Q: What does r2SCAN give for AsGa5Sc (#14)?
A: The ΔHf is -0.39 eV atom⁻¹.

Q: What does r2SCAN give for AgBi3CaRhTi (#25)?
A: The ΔHf is -0.47 eV atom⁻¹.

Q: What does HSE06 give for molybdenum pentoxide (Mo2O5) (#15)?
A: The ΔHf is -1.87 eV atom⁻¹.

Q: What does r²SCAN+rVV10 give for In2SnS5 (P-1)?
A: The ΔHf is -0.66 eV atom⁻¹.

Task: estimate the r²SCAN+rVV10 result for Br2Fe2S (#12).
Answer: ΔHf -0.61 eV atom⁻¹

Task: estimate the r2SCAN result for Zn2ZrGeN4 (Cc).
Answer: ΔHf -0.70 eV atom⁻¹

Q: What does r2SCAN give for CuInO (#143)?
A: The ΔHf is -0.97 eV atom⁻¹.

Task: estimate the r2SCAN result for AlCo4MoTi2 (#123).
Answer: ΔHf -0.34 eV atom⁻¹

Task: estimate the r²SCAN+rVV10 result for AgAu5Se3 (#11).
Answer: ΔHf -0.04 eV atom⁻¹

Q: What does r2SCAN give for HfSn4Ta3 (#69)?
A: The ΔHf is -0.17 eV atom⁻¹.

Task: estimate the r2SCAN result for AgMoO5Sc (#139).
Answer: ΔHf -2.10 eV atom⁻¹

Q: What does r²SCAN+rVV10 give for BiTa2V (#129)?
A: The ΔHf is 0.05 eV atom⁻¹.